r2SCAN+rVV10 run on Ba6Bi2ON (Fm-3m) finished: intraband plasma frequency = 2.55 eV, root-mean-square Fermi velocity = 4.83 ×10⁵ m/s, interconnect figure of merit ρλ = 37.0 ×10⁻¹⁶ Ω m²
r²SCAN run on In5Ga2Sn5 (C2/m) finished: intraband plasma frequency = 7.27 eV, root-mean-square Fermi velocity = 10.5 ×10⁵ m/s, interconnect figure of merit ρλ = 10.4 ×10⁻¹⁶ Ω m², minimum plasma energy ħω_p = 6.42 eV, max. plasma freq. = 7.79 eV, product of resistivity and electron mean free path along the most favourable axis = 9.31 ×10⁻¹⁶ Ω m²
r²SCAN run on CsLiAmO3 (Cmcm) finished: intraband plasma frequency = 1.98 eV, root-mean-square Fermi velocity = 2.89 ×10⁵ m/s, interconnect figure of merit ρλ = 43.2 ×10⁻¹⁶ Ω m², minimum plasma energy ħω_p = 0.15 eV, max. plasma freq. = 2.88 eV, product of resistivity and electron mean free path along the most favourable axis = 21.7 ×10⁻¹⁶ Ω m²
r²SCAN run on CaNi5As2 (Immm) finished: intraband plasma frequency = 3.12 eV, root-mean-square Fermi velocity = 2.81 ×10⁵ m/s, interconnect figure of merit ρλ = 15.9 ×10⁻¹⁶ Ω m², minimum plasma energy ħω_p = 3.04 eV, max. plasma freq. = 3.24 eV, product of resistivity and electron mean free path along the most favourable axis = 13.9 ×10⁻¹⁶ Ω m²